With r2SCAN+U, we obtain for a Cu₂Mn₃O₈(110) slab in C2/m, #12 (O termination above O and Cu, from the bulk band edges) an electron affinity (EA) of 6.0 eV.
With DFT-r2SCAN, we obtain for the (11-1) surface of LaMoO4F in C2/m (ending in O over MoO and O, from the bulk band edges) an electron affinity (EA) of 5.0 eV.